First-principles data

| compound | space group | system | functional | remark | result |
|---|---|---|---|---|---|
| PtZn₂ | P-3m1, #164 | using the PtAu₂ cell parameters | PBEsol | - | density of states within about 0.2 eV of the Fermi level 0.471 states/eV per atom; mean Fermi velocity 7.398 10⁵ m/s |
| WZrTi₂N₄ | Pmm2, #25 | - | PBEsol | - | density of states within about 0.2 eV of the Fermi level 0.463 states/eV per atom; shear modulus (Hill average) 164.1 GPa; Young's modulus (Hill average) 417.8 GPa; Poisson's ratio (Hill average) 0.273; longitudinal speed of sound in a polycrystal 7.719 km/s; transverse speed of sound in a polycrystal 4.311 km/s |
| TaRuAl | I4mm, #107 | - | PBEsol | - | density of states within about 0.2 eV of the Fermi level 0.445 states/eV per atom; mean Fermi velocity 3.166 10⁵ m/s; shear modulus (Hill average) 97.08 GPa; Young's modulus (Hill average) 251.2 GPa; elastic constant C11 347.0 GPa; elastic constant C12 118.7 GPa |
| W₂IrCu | Cmmm, #65 | - | HISS | - | density of states within about 0.2 eV of the Fermi level 0.415 states/eV per atom |
| LaTiCu₂Ga | I-4m2, #119 | - | HISS | doubtful: it relaxed to a cell whose proportions differ from the given one's by over 8% | density of states within about 0.2 eV of the Fermi level 0.451 states/eV per atom |
| Ba₂IrPdO₆ | Fm-3m, #225 | using the Ba₂IrNiO₆ cell parameters | TM | - | density of states within about 0.2 eV of the Fermi level 0.510 states/eV per atom; spin polarisation near the Fermi level -59.10 %; largest spin moment on one atom 1.487 μB |
| Ba₃In₂Zn | P4/mmm, #123 | using the Ba₃Mg₂Zn cell parameters | optB86b-vdW | - | density of states within about 0.2 eV of the Fermi level 0.891 states/eV per atom |
| L21 AuAgZn₂ | - | - | PBEsol | - | density of states within about 0.2 eV of the Fermi level 0.235 states/eV per atom; mean Fermi velocity 14.29 10⁵ m/s; Drude plasma energy (mean over directions) 9.158 eV; resistivity times mean free path, ρλ (mean over directions) 8.433 10⁻¹⁶ Ω m² |
| Rh₄AgLi | Pmmm, #47 | strained +2.4% in shear between [010] and [001] | HSE06 | - | density of states within about 0.2 eV of the Fermi level 0.653 states/eV per atom; energy relative to the unstrained cell 2.370 meV/atom; shear stress 2.249 GPa |
| La₂CoNiS₆ | R-3, #148 | - | HSE06 | - | density of states within about 0.2 eV of the Fermi level 0.372 states/eV per atom |
| Ti₂TaS₅Se | P3m1, #156 | under 3 GPa | LDA | - | density of states within about 0.2 eV of the Fermi level 0.350 states/eV per atom |
| CuNb2Sb3 | P-4m2 | +1.5% uniaxial strain along [001], other dimensions held | r2SCAN | - | density of states within about 0.2 eV of the Fermi level 0.570 states/eV per atom; energy relative to the unstrained cell 3.203 meV/atom; uniaxial stress, positive in tension 3.328 GPa |